First-principles data

- V2Cr3 (I4/mmm), +0.5% (110) biaxial strain: r2SCAN lowest optical phonon frequency at Γ (imaginary shown as negative) 126.8 cm^-1
- MgGa2SiSb4 (I-42m): r²SCAN+D3(BJ)-ATM cell volume per atom 29.2 Å³ per atom
- CsKIn2Pb2 (P4mm): MACE-MPA-0 (machine-learned potential) VRH shear modulus G 6.95 GPa, aggregate Young's modulus Y (VRH) 17.89 GPa, second-order elastic constant C11 22.58 GPa, second-order elastic constant C12 10.79 GPa, second-order elastic constant C13 10.05 GPa, second-order elastic constant C33 19.75 GPa
- ordered Hf0.75Ti0.25Se2 (P1): SevenNet-0+D3(BJ) (machine-learned potential) bulk modulus B_0 61 GPa
- InAl2PAs2 (I-4m2): LDA (remark: without LO-TO splitting) maximum zone-center phonon frequency (no LO-TO splitting) 404 cm^-1
- SrAg2PbCl6 (R-3): PBEsol second-order elastic constant C33 34.33 GPa, second-order elastic constant C44 9.14 GPa, ν (Hill average) 0.368, polycrystalline longitudinal sound velocity 2.838 km/s, v_t (polycrystal) 1.298 km/s, Debye characteristic temperature from elastic data 143.1 K
- TaZr2TiN4 (Pmm2): HSE06 calculated band gap E_g 0.00 eV
- Hf3SnSe8 (P2): r2SCAN calculated density 6.984 g/cc, mean distance to the closest neighbouring atom 2.626 angstrom, cell length a 6.033 angstrom, unit cell dimension b 7.601 angstrom, cell length c 6.667 angstrom, conventional unit-cell parameter β 90.58 degrees